Simulation summary

r²SCAN shifted to the HSE06 gap run on SmMo2O7F [P2/c, monoclinic] (remark: 4f levels left out) finished: energy at which direct absorption first reaches 1 per micrometre = 4.82 eV, computed absorption onset energy minus bandgap = 0.18 eV, energy at which direct absorption first reaches 10 per micrometre = 5.07 eV, direct optical absorption coefficient α at λ = 589 nm = 0.00 per μm, photovoltaic efficiency limit of a 0.5 μm film from direct optical transitions = 0.0 %
r²SCAN+U run on PdCrSbO6 [P4_2nm, tetragonal] finished: electron effective mass in the ab plane = 0.81 mₑ, electron effective mass along [001] = 4.6 mₑ
r²SCAN+rVV10 run on LaHBr2 [P6_3/mmc, hexagonal] finished: electron effective mass in the ab plane = 3.1 mₑ, electron effective mass along [001] = 17 mₑ
r2SCAN meta-GGA run on BaNbF6 [C2/m, monoclinic] finished: magnetic moment per atom = 0.12 μB/atom
r²SCAN+rVV10 shifted to the HSE06 gap run on ordered GaSb0.75As0.25 [P-43m, cubic] finished: refractive index extrapolated to infinite wavelength = 3.67, high-frequency dielectric constant ε∞ = 13.5, RI at 589 nm = 4.77, energy at which direct absorption first reaches 1 per micrometre = 0.78 eV, computed absorption onset energy minus bandgap = 0.31 eV, energy at which direct absorption first reaches 10 per micrometre = 1.97 eV [observed: GaSb0.75As0.25 (alloy): electronic permittivity 12.1 (film, 77 K, spectral thermal emittance)]
r2SCAN meta-GGA run on Y2FeGaC [P4/mmm] finished: R at λ = 450 nm = 48 %, R at λ = 550 nm = 50 %, R at λ = 633 nm = 50 %, R at λ = 650 nm = 49 %
HSE06 hybrid DFT run on CaMn2O4 [Pbcm, orthorhombic] finished: maximum absolute local magnetic moment on Mn (atomic-sphere integration) = 3.29 μB [observed: ordered moment 3.6 μB (orthorhombic, for Mn, 4.2 K)]
r²SCAN+rVV10 run on KAc2PaSe6 [R3] finished: formation energy from the elements = -1.91 eV/atom
r²SCAN+rVV10 run on Ag2S [P4/nmm, tetragonal] finished: EFG Vzz (Ag) = -15.8 ×10²¹ V/m², (Vxx − Vyy)/Vzz at the Ag site = 0.10, EFG Vzz (S) = -1.32 ×10²¹ V/m², (Vxx − Vyy)/Vzz at the S site = 0.00, unsigned quadrupole coupling constant (QCC) of S = 2.21 MHz, highest zero-field quadrupole resonance frequency of the S nuclei = 1.10 MHz
r²SCAN+U run on CrV2O5 [Cc, monoclinic] finished: electron effective mass m* = 5.60 mₑ
r2SCAN meta-GGA run on PdCu4Ge [C2/m, monoclinic] finished: spectral extent of optical hyperbolicity = 0.00 eV, mean imaginary dielectric constant ε₂ due to interband transitions at wavelengths of 800 to 2500 nm = 40
r²SCAN+rVV10 shifted to the HSE06 gap run on AuSbS2 [P-1] finished: computed absorption onset energy minus bandgap = 0.16 eV, energy at which direct absorption first reaches 10 per micrometre = 2.66 eV, direct optical absorption coefficient α at λ = 589 nm = 1.8 per μm, photovoltaic efficiency limit of a 0.5 μm film from direct optical transitions = 20.4 %
r²SCAN+rVV10 run on Li4Dy3HoTe8 [R-3m, rhombohedral] (remark: 4f levels left out) finished: energy above hull (E_hull) = 0.0 meV/atom, volumetric mass density = 6.26 g/cm^3, energy of formation including the spin-orbit interaction = -1.509 eV/atom
r²SCAN shifted to the HSE06 gap run on ErYO2(OH)2 [Pm, monoclinic] finished: refractive index at 589 nm normal to the ab plane = 1.82, nb(589 nm) = 1.87, refractive index for 589 nm light polarised parallel to the a-axis = 1.87
r²SCAN+rVV10 run on NH4(H3PO4)(H2PO4) [P2_1/c, monoclinic] finished: electron effective mass m* = 0.52 mₑ
r2SCAN meta-GGA run on Na4CoRh3O8 [R-3m] finished: r²SCAN bandgap excluding SOC = 1.50 eV